Compound & Space group & System & Method & Remark & Result \\
\hline
CaZnCr$_{4}$S$_{8}$ & F$\bar{4}$3m, No. 216 & - & DFT (PBEsol) & - & highest spin moment of any atom 2.730 μB \\
CoAu$_{3}$ & Pm$\bar{3}$m, No. 221 & - & DFT (PBEsol) & not the ground state & highest spin moment of any atom 1.628 μB; direction-averaged ω$_{p}$ 6.187 eV; directionally averaged resistivity–mean free path product 8.448 10⁻¹⁶ Ω m²; mixing energy relative to Au and Co in the Fm$\bar{3}$m structure 242.3 meV atom⁻¹ \\
Ir$_{2}$RuFe$_{6}$Ni$_{3}$ & Cmmm, No. 65 & - & r2SCAN meta-GGA & - & highest spin moment of any atom 3.105 μB \\
ZrSnS$_{4}$ & P3m1, No. 156 & N atom occupying a S lattice site (N$_{\mathrm{S}}$) (site 3 of 8), 1 out of 24 & DFT-LDA & - & highest spin moment of any atom 0.791 μB \\
zircon ThGeO$_{4}$ & - & Ta atom occupying a Th lattice site (Ta$_{\mathrm{Th}}$), 1 out of 6 & r2SCAN meta-GGA & doubtful: differences from other cells or methods may come from unequal k-meshes, smearings or other settings & highest spin moment of any atom 0.520 μB \\
ReAg2Cl6 & R-3 & - & DFT (PBE) & - & highest spin moment of any atom 2.572 μB \\
TiBrCl & P4/nmm, No. 129 & - & DFT-LDA & - & highest spin moment of any atom 2.124 μB \\
HfTiZr2O8 & Fmm2 & H substituting for O (4-fold site), 1 in 16 & r2SCAN meta-GGA & doubtful: differences from other cells or methods may come from unequal k-meshes, smearings or other settings & highest spin moment of any atom 0.625 μB \\
EuGa$_{4}$ & I4/mmm, No. 139 & - & DFT (PBE) & - & highest spin moment of any atom 6.564 μB \\
VNbO4 & P21/c & (010) surface, 4.7 Å film & r2SCAN+D3(BJ) & - & highest spin moment of any atom 1.377 μB \\
LiGdSe$_{2}$ & R$\bar{3}$m, No. 166 & - & r2SCAN+D4 & - & highest spin moment of any atom 6.982 μB \\
VTaO4 & I-4m2 & - & HSE06 hybrid DFT & - & highest spin moment of any atom 1.874 μB \\